ZrSn₄S₇Se₃ [P3m1]; HSE06+D3(BJ); calculated largest spacing between adjacent energy levels near the Fermi level: 1.269 eV; calculated occupied-unoccupied gap: 1.269 eV
Cd₇S₃SeTe₃ [Cm]; r²SCAN+D4; calculated largest spacing between adjacent energy levels near the Fermi level: 0.334 eV; calculated occupied-unoccupied gap: 0.334 eV
Cd₃ZnSSe₃ [Pm]; r2SCAN; calculated largest spacing between adjacent energy levels near the Fermi level: 1.131 eV; calculated occupied-unoccupied gap: 1.131 eV
ordered Cd₀.₇₅Hg₀.₂₅S [P1]; TASK; calculated largest spacing between adjacent energy levels near the Fermi level: 1.936 eV; calculated occupied-unoccupied gap: 1.936 eV
ordered PbSe₀.₆₂₅Te₀.₃₇₅ [R3̄m], Li atom occupying a Pb lattice site (LiPb) (site 2 of 4), 4.17% Li; HSE06; calculated largest spacing between adjacent energy levels near the Fermi level: 0.983 eV; calculated occupied-unoccupied gap: 0.000 eV
CaAsSe₃ [P1]; HSE06; calculated largest spacing between adjacent energy levels near the Fermi level: 1.481 eV; calculated occupied-unoccupied gap: 1.481 eV
silica [R3̄], Ge atom occupying a Si lattice site (GeSi), 1 in 12; HSE06; calculated largest spacing between adjacent energy levels near the Fermi level: 7.209 eV; calculated occupied-unoccupied gap: 7.209 eV; vs observed: undoped SiO2 (phase not stated): band gap = 9.0 eV (300 K)
Sr4N2HBr [R-3m], neutral Sr vacancy (3-fold site), 32-atom cell; r2SCAN; calculated largest spacing between adjacent energy levels near the Fermi level: 1.579 eV; calculated occupied-unoccupied gap: 0.039 eV